Computed values

When a lead atom occupying an aluminum lattice site (site 1 of 2) in In$_{4}$Al$_{2}$P$_{3}$As$_{3}$ (P3m1) (1 in 8) is calculated with r2SCAN+rVV10, the substitution energy E$_{sub}$ is 1.92 eV.
We ran r2SCAN meta-GGA on O substituting for C in V4Au2CN (P-3m1) (1 in 4) and found that its substitution energy E$_{sub}$ is -1.89 eV.
When the Y$_{2}$Ir$_{3}$Ga (10$\bar{1}$0) surface (P6$_{3}$/mmc) (14.2 Å film) is calculated with HISS, the electron work function is 3.39 eV.
We ran vdW-DF-cx on the SrPdIn (001) surface (Pnma) (4.2 Å film) and found that its electron work function is 1.79 eV.
When the CoPt$_{2}$Ni (11$\bar{2}$0) surface (R$\bar{3}$m) (6.7 Å film) is calculated with HSE06 hybrid DFT, the electron work function is 4.58 eV.
We ran DFT (PBEsol) on ordered Li$_{4}$OBr$_{1.5}$Cl$_{0.5}$ (Amm2) and found that its E$_{f}$ is -1.79 eV/atom.
When a neutral Pd vacancy (site 2 of 3) in Ba2Pd4AuSb3 (P-4m2) (30-atom cell) is calculated with DFT (PBEsol), the mean radial displacement of the defect's first coordination shell (positive outward) is 0.001 angstrom and the largest displacement of a host atom is 0.150 angstrom.
We ran HISS on the PbSnSe$_{2}$ (11$\bar{2}$0) surface (R$\bar{3}$m) (8.5 Å film) and found that its theoretical energy gap is 1.35 eV.
When In substituting for Pd in TiPd (P4/mmm) (1 in 16) is calculated with r2SCAN meta-GGA, the substitution energy E$_{sub}$ is 0.81 eV.
We ran r2SCAN meta-GGA on a neutral tin monovacancy (11-fold site) in Ca$_{2}$Au$_{3}$Sn$_{2}$ (C2/m) (42-atom cell) and found that its mean radial displacement of the defect's first coordination shell (positive outward) is -0.027 angstrom and its largest displacement of a host atom is 0.263 angstrom.
We ran HSE06 hybrid DFT on Ba$_{2}$GaNbO$_{6}$ (P4/mmm) and found that its theoretical largest energy gap near the Fermi level is 1.938 eV and its theoretical ε(lowest unoccupied) − ε(highest occupied) is 1.938 eV.
When a bismuth atom occupying an arsenic lattice site (site 2 of 3) in ordered GaP$_{0.125}$As$_{0.625}$Sb$_{0.25}$ (Pmm2) (1 in 10) is calculated with MS2 (remark: doubtful: it includes the strain energy of another functional's geometry), the substitution energy E$_{sub}$ is 1.22 eV.
We ran DFT (PBEsol) on P substituting for N in antiperovskite Cr3GaN (Pm-3m) (1 in 8) and found that its density of states within about 0.4 eV of the Fermi energy is 1.090 states/eV per atom.
When a (11$\bar{2}$0) slab of NaHS (sodium hydrosulfide) (R3m) (11.1 Å film) is calculated with r2SCAN+D4, the IP is 5.65 eV.
We ran DFT (PBEsol) on a neutral palladium monovacancy (site 5 of 5) in Y$_{3}$VPd$_{12}$ (P4/mmm) (32-atom cell, from the pure elements) and found that its formation energy is 1.90 eV.
We ran PET-OMat-S (machine-learned potential) on IrSbP (P2$_{1}$/c) and found that its modulus of rigidity (Hill average) is 87.35 GPa, its Hill Young's modulus E$_{H}$ is 218.9 GPa, its ν$_{VRH}$ is 0.253, its speed of sound (longitudinal, polycrystalline) is 5.123 km/s, its transverse wave speed c$_{T}$ in a polycrystalline solid is 2.946 km/s and its Debye temperature from elastic wave velocities is 365.2 K.